DFT results

r2SCAN meta-GGA predicts that substitutional titanium on the indium site in chalcopyrite silver indium selenide (site fraction 1/8) has an energy of substitution of -0.81 eV.
PET-OMAD-S (machine-learned potential) gives a (100)-oriented surface of SrMg2Sn2 [#129] (film 9.5 angstroms in thickness) a surface energy σ of 0.59 J m⁻².
HSE06 hybrid DFT gives Sc2Ga3AlN6 [#10] a calculated largest gap near EF of 1.639 eV and a calculated occupied-unoccupied gap of 1.639 eV.
r²SCAN+SOC gives a (110)-oriented surface of HfAlC2 [#123] (film 11.3 angstroms in thickness) a work function of 4.30 eV.
TASK predicts that a (110)-oriented surface of CrMnCoSi [#216] (film 7.9 angstroms in thickness) (remark: doubtful) has a work function of 4.35 eV.
r²SCAN+D3(BJ) gives substitutional phosphorus on the tellurium site (site 1 of 2) in SnPtS3Te [#8] (site fraction 1/4) a density of states N(E) averaged over approximately EF ± 0.4 eV of 0.195 states/eV per atom.
DFT (PBEsol) predicts that a neutral missing carbon atom (site 2 of 2) in Sc3TaNb2C6 [#12] (36-atom host supercell, chemical potentials taken from the elemental phases) has a defect formation energy of 0.70 eV.
HSE06 hybrid DFT gives Te substituting for I in a sheet of CdI2 (1 in 24) a calculated largest gap near EF of 2.417 eV, a calculated occupied-unoccupied gap of 0.643 eV, a total magnetization of the cell of 1 μB and a largest on-site spin moment of 0.446 μB.
DFT-LDA predicts that a (100)-oriented surface of Ni2MnGa [#139] (film 7.5 angstroms in thickness) has a magnetization M of 0.99 μB per atom.
DFT-LDA gives Mn2CoIrNi5 [#8] a magnetization M of 1.07 μB per atom.
HSE06 hybrid DFT predicts that the neutral lanthanum self-interstitial in LaAgCuGe2 [#119] (supercell size: 25 atoms) has a density of states N(E) averaged over approximately EF ± 0.4 eV of 0.241 states/eV per atom.
r²SCAN+rVV10 predicts that a neutral O vacancy (next to 2 Fe and 1 Sc) in ScBiFe2O6 [Amm2] (30-atom cell, from the pure elements) (remark: not the ground state; doubtful: it includes the strain energy of another functional's geometry) has a defect formation energy of 4.34 eV.